rev-vdW-DF2 run on bare wurtzite ZnO(10-10), ordered monolayer of the carboxylic acid C13H26O2 (R-COOH → RCOO* + H*, R = dodecyl, H* on a surface anion), 2.98 molecules per nm², 1 per cell finished: number of gauche dihedrals in the tail chains = 0 per cell, number of adsorbate–surface bonds averaged over the molecules = 2 per molecule, mean molecule–substrate oxygen–zinc bond distance = 2.01 Å